TaTiN₂ (Imm2); SCAN; density of states within about 0.2 eV of the Fermi energy 0.658 states/eV per atom; average Fermi velocity 2.496 10⁵ m/s